Q: What does r2SCAN+rVV10 give for VHgSe2 [P63/mmc]?
A: The nearest neighbours (V–Se) is 2.49 Å and the nearest neighbours (Hg–Hg) is 3.32 Å.

Task: estimate the r²SCAN result for Co3FeY2 [P63/mmc].
Answer: nearest neighbours (Fe–Co) 2.53 Å and nearest neighbours (Y–Co) 2.95 Å

Task: estimate the r²SCAN result for InP3 [R-3m].
Answer: reflectance (450 nm) 43 %, reflectance (550 nm) 46 %, reflectance (633 nm) 49 % and reflectance (650 nm) 49 %

Task: estimate the r²SCAN result for ZrTa5Ru6 [P2/m].
Answer: interband ε2 (3 eV) 25 and interband ε2 (5 eV) 15

Task: estimate the HSE result for BaMnSe2O8 [R-3].
Answer: theoretical least direct gap 4.17 eV

Task: estimate the r2SCAN+rVV10 result for In4K3Br8 [C2/m].
Answer: formation energy -1.20 eV/atom

Q: What does r²SCAN give for Y3Mg3Pd2Ag [P-62m]?
A: The shear modulus is 20.0 GPa, the Young's modulus is 54.8 GPa, the Poisson ratio is 0.37, the density is 5.49 g/cm³, the hydrostatic bulk modulus is 71.0 GPa and the universal anisotropy index is 0.53.

Task: estimate the r2SCAN+U shifted to the HSE06 gap result for NbW3(PO4)6 [P1].
Answer: refractive index at long wavelengths 2.14, electronic permittivity 4.59, refractive index at 589 nm 1.81, birefringence at long wavelengths 0.148, birefringence at 589 nm 0.092 and onset of direct absorption at 1 per μm 0.56 eV

Task: estimate the r²SCAN result for CsB7O12H2 [C2/c].
Answer: electrons per atom (filled shells, O 2p) 4.9 and band centre from the valence band top (filled shells, O 2p) -2.83 eV

Q: What does r²SCAN give for Zn8AuSc3 [R3m]?
A: The states at the Fermi level is 0.45 per eV per atom.

Q: What does r²SCAN give for Sn4In [Immm]?
A: The electrons per atom (filled shells, In 5s) is 1.4, the band centre from the Fermi level (filled shells, In 5s) is -4.45 eV, the electrons per atom (filled shells, In 5p) is 1.7, the band centre from the Fermi level (filled shells, In 5p) is -4.06 eV, the electrons per atom (filled shells, Sn 5s) is 1.7 and the band centre from the Fermi level (filled shells, Sn 5s) is -6.49 eV.

Q: What does r²SCAN give for NpLaBa2O6 [P21/c]?
A: The electron effective mass is 35.00 m_e.

Q: What does HSE give for C14H4N4F6 [P-1]?
A: The theoretical band gap is 3.38 eV.

Task: estimate the r2SCAN+rVV10 result for wurtzite magnesium selenide.
Answer: mean Bader charge (Mg) 1.65 e and mean Bader charge (Se) -1.65 e

Task: estimate the r²SCAN result for Zn6Sr2Si3 [P-62m].
Answer: reflectance (450 nm) 57 %, reflectance (550 nm) 52 %, reflectance (633 nm) 48 % and reflectance (650 nm) 47 %

Task: estimate the r2SCAN shifted to the HSE06 gap result for PaAg2LiS4 [P2/m].
Answer: theoretical onset above band gap 0.29 eV, onset of direct absorption at 10 per μm 2.26 eV, direct absorption at 589 nm 7.0 per μm and efficiency of an ideal solar cell 0.5 μm thick by direct absorption 24.3 %

Task: estimate the r²SCAN result for Au6NbHf [C2/m].
Answer: electrons per atom (filled shells, Hf 5d) 3.1, band centre from the Fermi level (filled shells, Hf 5d) -3.21 eV, electrons per atom (filled shells, Nb 4d) 4.4, band centre from the Fermi level (filled shells, Nb 4d) -2.53 eV, electrons per atom (filled shells, Au 5d) 9.6 and band centre from the Fermi level (filled shells, Au 5d) -5.03 eV

Task: estimate the r2SCAN+rVV10 result for C7H3N2O6Rb [C2/c].
Answer: distance to the next valence band 0.00 eV

Q: What does r2SCAN+rVV10 give for Cs2RbPdO2 [Pnnm]?
A: The electron density of states mass is 11 m_e, the effective density of conduction states at 300 K is 9.7e+20 per cm³, the distance to the next conduction band of its spin is 0.00 eV, the hole mass is 7.1 m_e, the hole density of states mass is 9.1 m_e and the effective density of valence states at 300 K is 6.9e+20 per cm³.

Q: What does r2SCAN+rVV10 give for SnI2O6F2 [P21]?
A: The elastic constant (C46) is 1.6 GPa.

Task: estimate the r²SCAN result for ordered Cd0.5Zn0.5SiAs2 [I-4].
Answer: hole mass (in the ab plane) 0.47 m_e and hole mass (along c) 0.35 m_e

Q: What does r²SCAN give for AlAmTeO6 [P-31c]?
A: The other spins edge below the valence band top is 2.24 eV and the other spins edge above the conduction band bottom is 1.48 eV.

Task: estimate the r²SCAN result for Ti5Zn2Sn [I4/mmm].
Answer: magnetisation 0.23 T and spin polarisation at Fermi level -3 %

Q: What does r2SCAN+rVV10 give for Zn2Ba3Sb4 [C2/m]?
A: The states at the Fermi level is 0.10 per eV per atom.